Simulation summary

Compound; Space group; Functional; Site moments (Ni) [μB]; Site moments (Pt) [μB]
Ag3Ni2PtO6; C2/m; r2SCAN+U; 1.57; -0.08